Calculated properties

methylated amorphous SiO2 (a model of SiOCH), with 2.8 Si-CH3 and 1.4 OH per nm², tetrakis(dimethylamido)titanium adsorbed, 1.45 nm² cell
functional: r²SCAN+rVV10
remark: not checked against measurements; one patch of a glass that a learned potential made; the slab may have a lower form
adsorption energy for molecular (undissociated) adsorption, negative if favorable: -0.97 eV

diamond cubic Si (space group Fd-3m), Zn at an interstitial site, with the pure elements as reservoirs
functional: r²SCAN with HSE06 band edges
remark: a lower state may be missing; not checked against measurements
defect formation energy at mid-gap: 2.42 eV
most stable charge state with the Fermi level at midgap: 1 e